First-principles data

Sr8Ga8O19 (Cm) by r²SCAN → magnetic moment per atom 0.00 μ_B/atom
K2GeP2 (Ibam) by r2SCAN+rVV10 → magnetic moment per atom 0.00 μ_B/atom
bct Sn (I4/mmm) by r2SCAN+rVV10 → magnetic moment per atom 0.00 μ_B/atom
Zr3In (Pm-3m) by r²SCAN → magnetic moment per atom 0.00 μ_B/atom
low-temperature Ru2Ge3 by HSE06 → magnetic moment per atom 0.00 μ_B/atom
Pb2SeI2 (R-3m) by HSE06+D3 → magnetic moment per atom 0.00 μ_B/atom
FeRh4Si2 (R-3m) by r²SCAN (remark: the magnetic order is undecided) → magnetic moment per atom 0.61 μ_B/atom
Zr3Nb2Si3 (P6_3/mcm) by r²SCAN → magnetic moment per atom 0.00 μ_B/atom